First-principles data

A neutral palladium self-interstitial (Pd(i)) in L12 LaPd3 (32-atom cell) was studied in WC (remark: doubtful), where its D(E) averaged from about 0.4 eV below to about 0.4 eV above E_F equals 0.271 states/eV per atom.
Within r2SCAN+D3(BJ), a neutral Ca interstitial in CaAg in Cmcm (24-atom cell) is found to have a D(E) averaged from about 0.4 eV below to about 0.4 eV above E_F of 0.545 states/eV per atom.
Within PW91, tistarite (Ti2O3) (remark: doubtful) is found to have a D(E) averaged from about 0.4 eV below to about 0.4 eV above E_F of 0.474 states/eV per atom.
Within GGA-PBE, indium replacing tin (InSn) in ordered Sn0.25Si0.25Ge0.5 in P3m1, no. 156 (11.1% In) is found to have a D(E) averaged from about 0.4 eV below to about 0.4 eV above E_F of 0.124 states/eV per atom.